Simulation summary

| Crystal | System | Theory | Remark | F 1s BE (vs. E_vac of the adsorbate-free surface, one-point calibration to experiment) [eV] |
|---|---|---|---|---|
| bare (-111) surface of monoclinic ZrO2 | F atom (in F5W; bonded to W; 1.3 Å above the adsorbate-free surface's top heavy atom) of reacted WF6 (split into F5W (on O and Zr) and F (on Zr)), surface coverage 0.75 nm⁻² | HSE06 ΔSCF on r2SCAN+rVV10 geometries | its lab check passed, but had no case like this; other products may be lower | 690.56 |